DFT results

La3BC3 (Cmcm) was studied in HSE06 hybrid DFT, where its calculated minimum direct band gap equals 0.23 eV, its calculated Eg^SOC equals 0.23 eV and its calculated Eg^dir (with SOC) equals 0.23 eV.